Relaxed structures from a DFT study of the aqueous equilibrium [Bi(SO4)(H2O)6]⁺ + H2O ⇌ [Bi(SO4)(OH)(H2O)6] + H⁺; ligand, in any protonation state: sulfate

They can include metastable forms and fragments. Learned potentials proposed many of the starting structures.

A dissolved species (1 Bi, 11 H, 10 O and 1 S atoms, singlet), relaxed in B3LYP-D4 in a continuum of water:
23
pbc="F F F"
Bi -0.209 0.431 0.424
O 1.26 -1.18 -0.481
S 1.124 -2.219 -1.59
O -0.062 -3.058 -1.267
O 0.907 -1.501 -2.867
O 2.349 -3.017 -1.618
O -1.678 -1.529 0.13
O -2.501 0.871 1.583
O -0.673 0.644 -2.35
O 0.44 -0.405 2.289
O 2.116 1.445 0.036
O -0.037 2.635 1.829
H -2.471 -1.295 -0.378
H -0.207 2.461 2.77
H -2.734 0.147 2.188
H 2.087 2.25 -0.509
H 0.859 -1.268 2.135
H -0.093 -0.089 -2.675
H -1.176 -2.199 -0.422
H -2.49 1.669 2.137
H -0.244 1.46 -2.65
H 0.875 2.968 1.801
H 2.557 0.776 -0.515

A dissolved species (1 Bi, 9 H, 9 O and 1 S atoms, singlet), relaxed in B3LYP-D4 in a continuum of water:
20
pbc="F F F"
Bi -0.254 0.304 -0.176
O 1.844 -0.896 -0.154
S 2.243 -0.704 1.304
O 1.271 0.362 1.771
O 1.998 -1.956 2.038
O 3.624 -0.25 1.413
O -0.187 -1.002 -2.351
O 0.845 1.853 -1.153
O -2.117 1.404 -1.563
O -1.082 2.246 1.256
O -0.667 -2.268 1.138
H -1.079 -1.267 -2.632
H 0.303 -1.834 -2.236
H 1.752 1.557 -1.337
H -2.791 0.765 -1.849
H -1.758 1.777 -2.386
H -0.788 2.143 2.177
H -2.052 2.282 1.299
H 0.202 -2.356 1.586
H -1.307 -2.159 1.857

A dissolved species (1 Bi, 7 H, 8 O and 1 S atoms, singlet), relaxed in B3LYP-D4 in a continuum of water:
17
pbc="F F F"
Bi 0.488 0.68 0.203
O -1.466 -0.471 -0.423
S -0.876 -1.869 -0.625
O 0.62 -1.575 -0.521
O -1.285 -2.737 0.481
O -1.221 -2.395 -1.934
O -0.148 -0.961 2.443
O -1.399 2.385 0.477
O 0.689 1.351 -1.813
O 2.981 0.274 -0.076
H -0.183 1.521 -2.206
H -2.189 2.109 -0.018
H -0.643 -1.707 2.046
H 3.139 -0.409 -0.75
H -0.79 -0.513 3.016
H -1.158 3.251 0.104
H 3.442 1.065 -0.404

A dissolved species (1 Bi, 9 H, 9 O and 1 S atoms, singlet), relaxed in B3LYP-D4 in a continuum of water:
20
pbc="F F F"
Bi 0.053 0.708 0.548
O 1.46 -0.748 -0.544
S 1.174 -1.917 -1.497
O 0.22 -2.823 -0.802
O 0.554 -1.36 -2.719
O 2.442 -2.583 -1.777
O -1.329 -1.249 0.587
O -2.086 1.343 1.894
O -1.197 0.579 -1.934
O 0.798 -0.032 2.412
O 2.324 1.851 0.676
H -2.171 -1.104 0.123
H -2.825 1.552 1.298
H 2.337 2.561 1.34
H 0.119 -0.566 2.857
H -0.622 -0.094 -2.375
H -0.845 -1.968 0.073
H -1.942 2.156 2.406
H -1.019 1.409 -2.402
H 2.555 2.285 -0.163

A dissolved species with 12 outer waters (1 Bi, 33 H, 21 O and 1 S atoms, singlet), relaxed in B3LYP-D4 in a continuum of water:
56
pbc="F F F"
Bi -0.686 0.451 0.45
O 1.613 -0.106 0.968
S 1.917 0.654 2.236
O 0.617 1.337 2.575
O 2.291 -0.299 3.297
O 2.978 1.635 1.983
O 0.226 -1.074 -1.287
O 0.125 2.159 -0.61
O -2.485 0.467 -1.313
O -2.145 2.203 1.506
O -1.165 -1.847 2.085
H -0.541 -1.539 -1.705
H 0.792 -1.78 -0.872
H 0.902 1.877 -1.146
H -2.502 -0.437 -1.717
H -2.188 1.109 -2.018
H -1.744 3.082 1.291
H -3.029 2.17 1.058
H -0.292 -2.277 2.244
H -1.323 -1.295 2.887
O -0.603 4.33 0.754
H -0.204 3.634 0.168
H -0.989 4.983 0.152
O -4.45 1.716 0.143
H -3.892 1.216 -0.497
H -4.845 2.436 -0.371
O -2.164 -2.117 -2.023
H -2.473 -2.56 -1.185
H -2.498 -2.643 -2.765
O 1.844 -2.921 -0.164
H 1.746 -3.833 -0.478
H 1.694 -2.954 0.815
O 0.643 1.746 -4.511
H 1.238 1.454 -3.782
H 0.548 0.968 -5.082
O 4.182 0.928 -0.572
H 4.29 -0.05 -0.488
H 3.805 1.209 0.287
O -1.467 2.43 -2.797
H -0.835 2.167 -3.505
H -0.888 2.489 -1.994
O 1.394 -2.781 2.519
H 1.605 -3.483 3.153
H 1.789 -1.95 2.879
O -2.932 -3.025 0.389
H -2.306 -2.638 1.052
H -2.913 -3.98 0.547
O 2.017 0.916 -2.259
H 1.511 0.118 -2.003
H 2.83 0.92 -1.693
O 4.378 -1.829 -0.503
H 3.489 -2.237 -0.375
H 4.917 -2.172 0.226
O -1.232 -0.026 4.162
H -2.029 0.524 4.19
H -0.564 0.526 3.696

A dissolved species with 12 outer waters (1 Bi, 35 H, 22 O and 1 S atoms, singlet), relaxed in B3LYP-D4 in a continuum of water:
59
pbc="F F F"
Bi -0.456 0.581 -0.049
O 0.438 -1.399 -1.075
S -0.011 -2.286 -2.207
O -1.283 -2.936 -1.833
O -0.196 -1.454 -3.424
O 1.055 -3.29 -2.43
O -2.366 -1.104 -0.178
O -2.431 1.341 1.387
O -1.417 0.931 -2.69
O 0.472 -0.262 1.72
O 1.8 1.129 -1.015
O 0.449 2.727 1.056
H -3.084 -0.59 -0.633
H -0.129 3.004 1.811
H -2.662 0.64 2.054
H 1.847 2.103 -1.128
H 0.512 -1.248 1.723
H -1.073 0.1 -3.087
H -2.104 -1.821 -0.811
H -2.161 2.102 1.944
H -0.828 1.644 -3.042
H 1.29 2.414 1.48
H 1.877 0.766 -1.938
O 1.316 3.9 -1.238
H 0.933 3.714 -0.349
H 1.974 4.6 -1.112
O 1.762 -4.465 -0.022
H 1.557 -4.068 -0.902
H 2.723 -4.383 0.07
O -2.855 -0.431 3.428
H -2.021 -0.129 3.85
H -2.636 -1.316 3.05
O -3.94 0.508 -1.688
H -4.265 1.281 -1.203
H -3.107 0.809 -2.122
O -0.378 0.657 4.081
H -0.006 0.295 3.225
H 0.271 0.451 4.769
O -2.278 -2.763 2.058
H -1.308 -2.927 2.041
H -2.433 -2.222 1.254
O 2.001 0.237 -3.577
H 1.182 -0.303 -3.646
H 2.705 -0.446 -3.497
O 2.541 1.394 2.202
H 1.914 0.641 2.037
H 3.258 1.27 1.563
O -1.187 3.073 3.165
H -1.317 3.813 3.776
H -0.868 2.3 3.696
O 0.446 2.734 -3.628
H 0.742 3.211 -2.823
H 1.122 2.043 -3.759
O 3.511 -2.082 -3.116
H 4.04 -2.017 -2.307
H 2.695 -2.561 -2.845
O 0.504 -3.031 1.937
H 0.96 -3.553 1.227
H 0.902 -3.325 2.77

A dissolved species with 12 outer waters (1 Bi, 37 H, 23 O and 1 S atoms, singlet), relaxed in B3LYP-D4 in a continuum of water:
62
pbc="F F F"
Bi -0.867 0.21 0.391
O 1.084 -1.007 -0.425
S 1.295 -2.106 -1.424
O 0.756 -3.368 -0.852
O 0.562 -1.789 -2.677
O 2.745 -2.208 -1.687
O -1.483 -2.3 0.454
O -3.462 0.194 0.414
O -1.796 -0.497 -2.149
O -1.07 -0.366 2.555
O 0.276 2.046 -1.262
O 1.12 1.303 1.4
H -2.297 -2.429 -0.085
H 1.349 0.833 2.25
H -3.766 0.3 1.334
H -0.342 2.123 -2.022
H -1.381 -1.286 2.549
H -0.997 -0.972 -2.472
H -0.78 -2.828 0.014
H -3.814 -0.655 0.077
H -1.824 0.365 -2.623
H 1.948 1.28 0.831
H 1.072 1.624 -1.623
O -1.853 2.45 1.093
H -2.403 2.225 1.885
H -1.139 3.066 1.406
O 2.936 -2.218 2.766
H 2.372 -2.956 2.411
H 3.501 -2.625 3.44
O 3.41 1.27 0.048
H 3.786 0.393 0.313
H 3.309 1.17 -0.927
O -1.781 2.073 -3.083
H -1.907 2.463 -3.96
H -2.382 2.565 -2.46
O 1.359 -0.111 3.656
H 0.431 -0.326 3.372
H 1.901 -0.889 3.392
O 1.36 -4.147 1.708
H 1.811 -5.003 1.657
H 1.185 -3.892 0.771
O -3.179 1.173 3.094
H -3.329 1.418 4.018
H -2.389 0.561 3.079
O 0.294 3.83 1.95
H 0.652 4.461 1.308
H 0.758 2.976 1.765
O 4.307 -1.305 0.521
H 3.855 -1.643 1.328
H 3.796 -1.681 -0.227
O -3.701 -2.08 -1.12
H -4.248 -2.672 -1.656
H -3.137 -1.555 -1.739
O -3.252 3.255 -1.153
H -2.768 3.015 -0.326
H -3.24 4.223 -1.181
O 3.356 0.535 -2.631
H 3.283 -0.409 -2.388
H 2.577 0.688 -3.21
O 1.027 0.485 -4.195
H 0.823 -0.335 -3.69
H 0.287 1.081 -4.001
